Calculated properties

NbRuCo4 (F-43m) | PBEsol | lattice parameter along the a axis 6.593 Å | density 9.958 g/cm^3 | mean nearest-neighbour (NN) spacing 2.458 Å
Hf5TaSiC3 (P3m1) | PET-OMat-S (machine-learned potential) | enthalpy of formation -0.5 eV atom⁻¹
PbMgSe2 (Amm2), same cell size and shape as PbCdSe2 | rev-vdW-DF2 | average electron effective mass 0.36 m0
ZrTi3Co2Ni2Ge4 (Pm), under 1.5 GPa | r²SCAN | DOS near E_F (about ±0.4 eV) 0.684 states/eV per atom
CrNiF6 (R-3), -1% biaxial strain in the (0001) plane | GAM | largest atomic spin magnetic moment 2.335 Bohr magnetons | strain-induced change in total energy 0.697 meV atom⁻¹ | average in-plane stress (tensile positive) -0.534 GPa
B19 TiAu (Pmma), -1.5% axial strain in the [010] direction | PBEsol | calculated bandgap energy 0.0 eV
La2Pt3Hg3 (Amm2) | PET-OMAD-S (machine-learned potential) | enthalpy of formation -0.7 eV atom⁻¹
C16H4Cl4N4 (P-1), +1% biaxial strain in the (010) plane | rVV10 | strain-induced change in total energy 0.108 meV atom⁻¹ | average in-plane stress (tensile positive) 0.137 GPa
UCu2P2O10 (C2/m) | r²SCAN | total magnetic moment per atom 0.0 μB/atom
zirconium tritelluride (P4/nmm) | SG4 (remark: doubtful) | DOS near E_F (about ±0.2 eV) 0.664 states/eV per atom
TlNiRhCl6 (P-31m) | PBEsol+DMFT | largest long-lived d-shell local moment in the paramagnetic state 1.854 Bohr magnetons | maximum instantaneous local moment of a d shell 1.893 Bohr magnetons
TiW2Mn (P4/nmm), +1.2% (001) biaxial strain | MGGAC | calculated bandgap energy 0.0 eV